{"formula": "GaMe3 adsorbed on bare monoclinic HfO2(001)", "case": "coverage 0.95 per nm², intact", "xc": "RPBE-D3//r²SCAN+rVV10", "remark": "not checked against measurements; the surface is metastable, as it has a lower form", "adsorption energy (negative if bound) [eV]": -1.07}
{"formula": "gas-phase dissociation ZrF(NMe2) → ZrF + NMe2", "xc": "PBE0-D3(BJ)//ωB97X-D3(BJ)", "remark": "not checked against measurements; a ground state's spin is unsure", "bond dissociation energy at 0 K [eV]": 3.99}
{"formula": "gas-phase dissociation P(tBu) → P + tBu", "xc": "CCSD(T)//ωB97X-D3(BJ)", "remark": "not checked against measurements", "bond dissociation energy at 0 K [eV]": 2.37}
{"formula": "gas-phase reaction GaCl2(dmae) → GaCl2 + dmae", "case": "dmae: 2-dimethylaminoethoxo", "xc": "CCSD(T)//PBE0-D3(BJ)", "remark": "not checked against measurements", "bond dissociation enthalpy at 298 K [kJ/mol]": 493.2}
{"formula": "gas-phase reaction SbH2(nPr) → SbH3 + propene", "xc": "transition-state theory on PBE0-D3(BJ)", "remark": "not checked against measurements", "log10 of the high-pressure rate constant in s⁻¹ (200 °C)": -12.4, "log10 of the high-pressure rate constant in s⁻¹ (300 °C)": -7.8, "log10 of the high-pressure rate constant in s⁻¹ (400 °C)": -4.6}
{"formula": "Lu/Ta co-substituted Hf₀.₅Zr₀.₅O₂ (monoclinic, P21/c) with cation fractions of 6.25% and 6.25%, respectively", "case": "stress-free, Hf₁₄Zr₁₄Lu₂Ta₂O₆₄ SQS supercell, one configuration", "xc": "LDA", "remark": "not checked against measurements", "energy relative to the polar Pca21 phase [meV per formula unit]": -41.1}
{"formula": "IL-type (ilmenite) NdAlO₃", "case": "fully optimized at 0 GPa", "xc": "LDA", "remark": "not checked against measurements; the ilmenite-type cell's phonons weren't tested", "energy relative to the perovskite phase [meV per formula unit]": 1479.4}
{"formula": "the gas-phase dissociative electron attachment e⁻ + SbI → Sb + I⁻", "xc": "B2GP-PLYP-D3(BJ)//ωB97X-D3(BJ)", "remark": "not checked against measurements", "thermochemical threshold energy at 0 K [eV]": -0.82}